With PBEsol, we obtain for HfTi2N3 [C2/m] (biaxially strained by -3% in the (001) plane) a calculated energy gap of 0.00 eV.
Calculations on Ta2NbC3 [I4/mmm] with PET-OMat-S (machine-learned potential) yield an elastic modulus C44 of 138.4 GPa, a polycrystalline Poisson's ratio ν (Hill average) of 0.258, a longitudinal sound velocity v_l (polycrystalline) of 6.688 km/s, a polycrystalline shear wave velocity of 3.819 km/s and a Θ_D (elastic) of 563.1 K.
Calculations on Re2AgGa [P4/mmm] (pressurized to 4 GPa) with PBEsol yield a N(E) within ~0.2 eV of E_F of 0.819 states/eV per atom and a mean carrier speed at the Fermi energy of 4.546 10⁵ m/s.
With LDA, we obtain for CdMnS2 [C2/m] (biaxially strained by +3% in the (001) plane) a net magnetization of 0.00 μB per atom.